Computed values

compound & symmetry & system & method & remark & result \\
\hline
amorphous gallium zinc oxide with an atomic Ga:Zn ratio of 1:5 & - & O atom (bonded to 1 Ga and 2 Zn; to 1 Ga and 3 Zn without the defect; 3.16 Å from the defect) at an O vacancy (charge +2; the missing O was bonded to 1 Ga and 3 Zn; nearest metals Zn at 2.3 Å, Zn at 2.4 Å, Zn at 2.5 Å, Ga at 3.1 Å and Zn at 3.4 Å) & LAK on r2SCAN geometries & such values missed their lab check; a learned potential made the glass; includes a lasting rearrangement of the glass; the sign means little, as η is near 1 & C_Q(¹⁷O) -5.28 MHz \\
amorphous indium gallium oxide with an atomic In:Ga ratio of 1:1 & - & Ga atom (bonded to 4 O; 3.79 Å from the defect) at an O vacancy holding one H (charge +1; as H on metal; the missing O was bonded to 3 In and 1 Ga; nearest metals Ga at 1.9 Å, In at 2.3 Å, In at 2.6 Å, In at 2.7 Å and Ga at 3.6 Å) & LAK on r2SCAN geometries & such values missed their lab check; a learned potential made the glass & ⁷¹Ga QCC (C_Q) 17.9 MHz \\
MgO & Fm-3m & Au on Mg's site, charge +1, spin 1, about Oh symmetry, nucleus: O with 5 Mg at 2.09 to 2.14 Å and 1 Au at 2.17 Å, 2.17 Å from the atom with the most spin, mean of 6 alike & DD-PBE0 on HSE06 geometries & - & isotropic ¹⁷O HFCC -35.1 MHz; axial component of the ¹⁷O hyperfine tensor, (A∥ − A_iso)/2 -15.2 MHz; ¹⁷O nuclear quadrupole coupling e²Qq/h -4.94 MHz; spin density integrated over the atom's Voronoi cell 0.168 electrons \\
amorphous gallium zinc oxide with an atomic Ga:Zn ratio of 1:2 & - & Ga atom (bonded to 4 O at 1.83 to 1.87 Å) (the highest in coupling of 3 such), defect-free, quenched sample 5 & LAK on r2SCAN geometries & such values missed their lab check; a learned potential made the glass & ⁷¹Ga QCC (C_Q) 16.1 MHz \\